First-principles data

r2SCAN+SOC run on YMoN3 (Ama2), (100) surface, 7.4 Å film finished: ionization potential = 4.59 eV
r2SCAN run on orthorhombic CuIrB (Fdd2, orthorhombic) finished: density of states within about 0.4 eV of the Fermi level = 0.208 states/eV per atom
HSE12s+SOC run on ZnTaTiC, (11-20) slab, slab thickness of about 9 Å, indexed in the ordered cell, Ti atoms nearest the surface replaced with Hf finished: work function = 3.09 eV
HSE06 run on monoclinic GaIn3As2Sb2 (C2, monoclinic), Pb incorporated on the In sublattice (PbIn) (site 2 of 2), 1 out of 12 finished: calculated gap between filled and empty levels = 0.000 eV
vdW-DF run on Nb2W4PtAl (Pm) (remark: doubtful: it includes the strain energy of another functional's geometry) finished: energy of mixing from W6PtAl and Nb6PtAl in the Pm-3 structure = 19.05 meV/atom
PBEsol run on tetragonal TiHf2Mg2 (I4/mmm, tetragonal) finished: calculated band gap = 0.00 eV
PBEsol run on Ta3V3Rh2 (R32), (10-10) surface, 6.0 Å film finished: work function = 4.19 eV
PBEsol+D3(BJ) run on trigonal AlGaIn2As4 (P3m1, trigonal), Mg incorporated on the In sublattice (MgIn) (site 1 of 2), 1 out of 8 (remark: doubtful: it includes the strain energy of another functional's geometry) finished: substitution energy = -0.10 eV